Calculated properties

SF₆ on hydroxylated β-Ga₂O₃(010) (5.8 terminal and 5.8 bridging OH per nm²) (coverage 0.73 per nm², intact) was studied in r2SCAN+rVV10, where its minimum nonbonded F(ads)···Ga(surf) distance equals 2.79 Å and its largest change in S-F bond length on adsorption equals 0.017 Å.